[PBEsol ΔSCF on r2SCAN+rVV10 geometries] low-cristobalite SiO2 (101) facet terminated by single silanols at 4.9/nm², Nb atom (bonded to 5 F, and to O of the surface) of intact adsorbed NbF5, areal coverage of 0.61 per square nanometer (remark: its lab check passed, but had no case like this; its calibration, in a metal, may not carry over; less sure, as electrons probably drifted into a level that the hole pulls down; less sure for a transition metal in a compound): Nb 3d5/2 core ionization energy (relative to the vacuum level of the surface with no adsorbate, calibrated using one experimental peak) = 215.20 eV
[r2SCAN ΔSCF on r2SCAN+rVV10 geometries] gaseous pentaethoxoniobium (Nb(OEt)5), Nb atom (bonded to 5 O), single molecule in vacuum (remark: its lab check passed, but lacked some of these elements; its calibration, in a metal, may not carry over; less sure for a transition metal in a compound): Nb 3d5/2 BE (vs. E_vac, one-point calibration to experiment) = 212.08 eV